Computed values

When oxygen interstitial close to the amorphous HfO₂/amorphous InGa₃Zn₂O₈ interface (4.1 Å into the amorphous HfO2 from interface 2, bonded to 2 Hf + 1 O at charge 0, bonded to 5 Hf at charge -2, Fermi level at the VBM of amorphous InGa3Zn2O8, against O2 molecules) is calculated with HISS (remark: one site in one model; not checked against measurements), the formation energy (charge 0) is 1.28 eV.
When one H2O molecule in vitreous GeS₂ is calculated with PBE0-D3(BJ) on r2SCAN+rVV10 geometries (remark: not checked against measurements; a learned potential made the glass; in some cells a lower path may be missing, or what the saddle joins is unconfirmed, or the barrier is only a lower bound for its path, or one of the path's saddles is unconfirmed, so the barrier may be too low, or the top is approximate, as no saddle converged), the barrier to permeation (highest point of the easiest path through the glass, relative to the free gas, median over 5 cells) is -0.13 eV and the barrier to diffusion (highest point of the easiest path through the glass, relative to the lowest site, median over 5 cells) is 0.49 eV.
We ran transition-state theory with Eckart tunneling on PBE0-D3(BJ)//ωB97X-D3(BJ) on the gas-phase ligand exchange HfF4 + BCl3 → HfClF3 + BCl2F (remark: not checked against measurements; overstated, as the saddle lies below the reactants) and found that its log10 of the rate constant in cm³ molecule⁻¹ s⁻¹ (100 °C, high-pressure limit) is -12.9, its log10 of the rate constant in cm³ molecule⁻¹ s⁻¹ (200 °C, high-pressure limit) is -13.0, its log10 of the rate constant in cm³ molecule⁻¹ s⁻¹ (300 °C, high-pressure limit) is -13.1 and its log10 of the rate constant in cm³ molecule⁻¹ s⁻¹ (400 °C, high-pressure limit) is -13.1.
We ran ωB97X-D3(BJ) on gaseous VEt3(OH) (name: triethyl(hydroxo)vanadium) and found that its Hirshfeld charge on the V atom is 0.46 e, its least positive Hirshfeld charge on one ethyl ligand is -0.10 e, its most positive Hirshfeld charge on one ethyl ligand is -0.08 e, its Hirshfeld charge on the hydroxo ligand is -0.17 e, its Hirshfeld spin population on the V atom is 1.00 and its lowest Hirshfeld spin population on one ethyl ligand is -0.02.
When the fourth intermediate in the aqueous cleavage of the Si-Si bond of SiF3-SiH2OH (a cluster model of silicon) by HF2⁻ (3 further explicit waters, etchant at 1 mol/L, associative path; at this point: with the bond broken and a new group on the center) is calculated with B3LYP-D4/C-PCM, the Si-Si distance (bond to the leaving group) is 4.563 Å, the Si-O distance (new bond) is 1.890 Å and the angle between the new bond and the bond to the leaving group is 84 degrees.
When solid Cd2(C12H28NP2Se2)2(Me)2 (C12H28NP2Se2 has SMILES CC(C)P(=[Se])(N=P([Se-])(C(C)C)C(C)C)C(C)C) (molecular crystal, space group P-1, 1 formula unit per primitive cell) is calculated with r2SCAN+rVV10//rev-vdW-DF2 (remark: the same calculation in rev-vdW-DF2 missed its lab check on differences between like compounds; melting and decomposition are ignored), the log10 of the vapor pressure in Pa (25 °C) is -8.8, the log10 of the vapor pressure in Pa (150 °C) is -0.9, the log10 of the vapor pressure in Pa (200 °C) is 1.1, the log10 of the vapor pressure in Pa (250 °C) is 2.7 and the sublimation temperature at a vapor pressure of 1 Torr is 504 K.
We ran r2SCAN on HSE06 geometries on an oxygen monovacancy neighboring hafnium-site yttrium in HfZrO₄ (Pc) (polar orthorhombic phase, Hf and Zr in alternate (001) planes, charge 0, spin 1/2, on the O site with 2 Hf and 1 Zr at a mean 2.11 Å, about C1 symmetry, nucleus: O with 2 Zr at 2.08 to 2.19 Å, 1 Hf at 2.10 Å and 1 Y at 3.02 Å, 4.75 Å from the atom with the most spin) and found that its quadrupole coupling eQVzz/h of ¹⁷O is -1.32 MHz and its net spin on the atom (in its Voronoi cell) is 0.039 electrons.
We ran r2SCAN-D4//ωB97X-D3(BJ) on AlHCl₂ + SiH₄ → AlH₂Cl + SiH₃Cl (gas-phase ligand exchange) (remark: not checked against measurements; the saddle lies below the separated products) and found that its activation enthalpy at 298 K (from separated reactants, singlet path) is 66.9 kJ/mol.
We ran HSE on a substitutional tungsten atom in diamond (C) (charge +1, spin 1/2, about D2d symmetry, nucleus: C with 3 C at 1.50 to 1.52 Å and 1 W at 1.86 Å, 1.86 Å from the atom with the most spin, mean of 4 alike) and found that its isotropic ¹³C hyperfine coupling a is -14.7 MHz, its axial ¹³C hyperfine coupling b (A∥ = a + 2b) is -0.68 MHz, its net spin on the atom (in its Voronoi cell) is 0.019 electrons, its net s spin on the atom (in its PAW sphere) is -0.002 electrons and its net p spin on the atom (in its PAW sphere) is -0.013 electrons.
When HfO₂ (polar orthorhombic Pca2₁) doped with Sc on 6.25% of the cation sublattice and charge-balanced by vacancies on 1.56% of O sites ((111) film at +3% biaxial strain, one quasi-random Hf30Sc2O63 cell, uniform polarization reversal with the polar and spacer layers swapping roles) is calculated with r2SCAN+rVV10, the volume per cation site (at the transition state) is 35.45 Å³ and the calculated band gap (at the transition state) is 4.2 eV.
We ran HSE06 on r2SCAN geometries on an O atom (bonded to 1 In and 3 Zn; 3.30 Å from the defect) at an O vacancy (charge +2; the missing O was bonded to 2 In and 2 Zn; nearest metals Zn at 2.1 Å, Zn at 2.2 Å, In at 2.3 Å, In at 2.8 Å and In at 3.3 Å) in a-In-Zn-O (cation ratio In:Zn = 1:1) (remark: such values missed their lab check; a learned potential made the glass) and found that its quadrupole coupling C_Q of ¹⁷O is 3.87 MHz.
When an excess argon atom in a-Ru₅₀Ta₅₀ (mean over cells, no tunneling) is calculated with RPBE + harmonic transition-state theory on rescaled r2SCAN geometries and vibrations (remark: not checked against measurements; a site's energy may be too low, if the glass itself settled; a most stable site has a host atom moved to another place, and a lower one may have been missed; the chain of hops may not join up in DFT; for H in metallic glasses such barriers are mostly above the measured ones; a learned potential made the glass; may be off by several orders of magnitude), the log10 of the diffusivity in m²/s (25 °C) is -50.2, the log10 of the diffusivity in m²/s (100 °C) is -41.5 and the log10 of the diffusivity in m²/s (400 °C) is -26.0.
We ran HSE06 ΔSCF on r2SCAN geometries on a Ga atom (with a share of the trapped electrons; neighbours O at 1.93, 1.94, 2.02 and 2.04 Å; nearest metal In at 2.80 Å; 3.29 Å from the defect) at interstitial H (charge -1; as a hydroxyl; nearest metals Ga at 2.5 Å, In at 2.7 Å, In at 2.8 Å, In at 3.0 Å and In at 3.1 Å) in a-In-Ga-O (cation ratio In:Ga = 2:1) (remark: not checked against measurements; a learned potential made the glass; it may ionize in a larger cell; metals trap two of the electrons, and in HSE06 such forms are almost never as stable as charge +1; includes a lasting rearrangement of the glass; without the cell's charged background, about 0.2 eV higher per unit of positive charge) and found that its core-level Ga 2p binding-energy shift (relative to its element's mean in the defect-free film) is -0.60 eV.
When gallium-site beryllium neighboring nitrogen-site arsenic in alpha-GaN (charge +1, Cs symmetry, local vibrational mode: the highest of 7) is calculated with RPBE at r2SCAN's lattice (remark: the structure may be metastable in r2SCAN; the structure changed as it relaxed; may lie within the host's longitudinal optical band), the harmonic wavenumber is 794 cm-1.
We ran PBEsol ΔSCF on r2SCAN geometries on a Ta atom (bonded to 1 O at 2.08 Å, 5 N at 2.23 to 2.39 Å and 1 Ta at 2.75 Å; 2.9 Å from the defect's centre; in the electrode's outer plane) at H on O's site (1.9 Å into the amorphous HfO2 from the electrode's outer plane) in a stack of amorphous HfO2 between TaN(001) electrodes with 4.8 more O per nm² (remark: atoms' shifts narrowly missed their lab check; one small model of the interface; the stack has a lower, rebuilt form; includes a wider rearrangement of the stack; atoms move off their sites) and found that its difference of the Ta 4f binding energy from that of gaseous TaF5 (the solid's counted from the Fermi level, and the gas's from the vacuum level) is -11.50 eV, its core-level Ta 4f binding-energy shift (relative to the mean line inside the electrode without the defect) is -0.11 eV, its initial-state part of the Ta 4f shift (relative to the mean line inside the electrode without the defect) is -0.18 eV and its final-state (screening) part of the Ta 4f shift (relative to the mean line inside the electrode without the defect) is 0.07 eV.
We ran r2SCAN+rVV10//rev-vdW-DF2 on the reaction SiHCl3* → SiCl3* + H* on Si-terminated C54-TiSi2(111) precovered with 1.7 C6H6 per nm² (1.82 nm² cell) (remark: the same calculation in rev-vdW-DF2 missed its lab check on clean surfaces' barriers; any barrier to entering the layer is left out; no saddle, as the path falls straight to the products) and found that its energy of the proposed path's top relative to the gas-phase reactant is -0.45 eV.
We ran RPBE//rev-vdW-DF2 on the reaction Ni(CH2CHCH2)(Cp)* → Ni(cyclo[CCHCHCHCH])(CH2CHCH2)* + H* on Ni/Si-terminated NiSi(111) precovered with 4.3 I per nm² (1.16 nm² cell) (remark: the barrier may be too high, as the path starts above the reactants' lowest state; the layer rearranges into a higher form than its reference, and a lower one may exist; it binds differently on the clean surface) and found that its energy of the transition state less that on the clean surface, both relative to the gas is 1.16 eV.
When a cross-sheet V_S pair in free-standing monolayer SnS with the puckered (black-phosphorus-type) structure is calculated with HSE (remark: an unsure charge correction; a charge is only barely stable; such values missed their lab check), the transition level above valence band (-1/-2) is 1.78 eV, the transition level below conduction band (-1/-2) is 0.45 eV and the transition level relative to the vacuum level (-1/-2) is -3.43 eV.
We ran PBEsol on HSE06 geometries on hydrogen in an interstitial position neighboring hafnium-site lanthanum in polar orthorhombic HfO₂ (Pca2₁) (charge +1, spin 1/2, about C1 symmetry, nucleus: O with 1 O at 2.07 Å and 4 Hf at 2.21 to 2.29 Å, 2.07 Å from the atom with the most spin) (remark: a lower, rearranged state exists; the electron may be partly the host's own) and found that its isotropic ¹⁷O hyperfine coupling a is -46.9 MHz, its axial ¹⁷O hyperfine coupling b (A∥ = a + 2b) is -55.8 MHz, its quadrupole coupling eQVzz/h of ¹⁷O is -5.11 MHz and its net spin on the atom (in its Voronoi cell) is 0.351 electrons.
When the reaction Ir(MeCp)(cod)* → Ir(cod)* + (MeCp)* on Ir(111) precovered with 7.4 O per nm² (1.61 nm² cell, cod: 1,5-cyclooctadiene) is calculated with rev-vdW-DF2 (remark: this method missed its lab check on clean surfaces' barriers; DFT didn't follow the whole path; it binds differently on the clean surface; the clean surface's value is doubtful), the energy of the transition state less that on the clean surface, both relative to the gas is 0.54 eV.
When a Ga atom (with a share of the trapped electrons; neighbours O at 1.87, 1.88 and 1.96 Å; nearest metal Zn at 2.49 Å; 1.74 Å from the defect) at an O vacancy (charge 0; the missing O was bonded to 2 In, 1 Ga and 1 Zn; nearest metals Zn at 1.7 Å, Ga at 1.7 Å, In at 2.4 Å, In at 2.4 Å and Ga at 3.3 Å) in non-crystalline In–Ga–Zn oxide with [In]:[Ga]:[Zn] = 4:1:1 is calculated with HSE06 on r2SCAN geometries (remark: such values missed their lab check; a learned potential made the glass), the quadrupole coupling C_Q of ⁷¹Ga is 22.9 MHz and the field-gradient asymmetry η is 0.51.
We ran ωB97M-V//ωB97X-D3(BJ) on the gas-phase protolysis Ni(CH2CHCH2)Cp + HBr → Ni(CH2CHCH2)Br + CpH and found that its Eckart tunneling factor at the highest transition state (100 °C) is 1.4, its Eckart tunneling factor at the highest transition state (200 °C) is 1.2, its Eckart tunneling factor at the highest transition state (300 °C) is 1.1 and its Eckart tunneling factor at the highest transition state (400 °C) is 1.1.
When an O atom (bonded to 3 Ga; 2.97 Å from the defect) at interstitial H (charge +1; as a hydroxyl; nearest metals Ga at 2.4 Å, Zn at 2.4 Å, Ga at 2.6 Å, Ga at 3.1 Å and Ga at 3.3 Å) in amorphous Ga-Zn oxide (Ga:Zn = 2:1) is calculated with r²SCAN (remark: not checked against measurements; a learned potential made the glass; without the cell's charged background, about 0.2 eV higher per unit of positive charge; with the core hole its sign may differ), the initial-state O 1s binding-energy shift (relative to its element's mean in the defect-free film) is 0.74 eV and the initial-state O 1s binding-energy shift (relative to the same atom without the defect) is 0.28 eV.
We ran RPBE on r2SCAN geometries on the O recoil in InGaZnO₄ (layered, Ga/Zn-ordered structure, axes b < a < c, bonded to 3 In and 1 Zn, 182-atom cell at 0 K, kicked about 3° off [-100], 30° from pointing at a bonded neighbour, on a line that passes 1.1 Å from the In atom 1.9 Å ahead, one trajectory after a recoil of 17.2 eV) (remark: not checked against measurements; may be off, as a trajectory didn't conserve energy well; may depend on the k-points and the cell's size) and found that its potential energy over the perfect crystal's (at the trajectory's highest frame) is 12.76 eV.